Calculated properties

formula & space group & method & result \\
\hline
HfZrFeSi2 & C2/m & r²SCAN & E_f -0.8 eV/atom \\
Co3CaSi4O12 & P1 & r²SCAN+U shifted to the HSE06 gap & static index of refraction (electronic only) 1.74; electronic dielectric constant 3.02; n at 589 nm 1.76; Δn (long-wavelength limit) 0.037; birefringence at 589 nm 0.039; νd 55 \\
Al2PdY6 & P42/mnm & r²SCAN & mean imaginary part of the interband dielectric function from 800 to 2500 nm 39 \\
InMnBi2O6 & P1 & HSE06 & calculated smallest direct gap 2.69 eV; bandgap calculated with spin–orbit coupling (SOC) 2.50 eV \\